[DFT-HSE06] Ta3Si5C8 (Pm, monoclinic), Sb-for-Si substitution (site 4 of 5), 1 in 10: density of states N(E) averaged over approximately E_F ± 0.4 eV = 0.225 states/eV per atom
[DFT-r2SCAN] MgGa2HfO6 (R3), neutral Cu interstitial, 40-atom cell, from the pure elements: formation enthalpy = 5.5 eV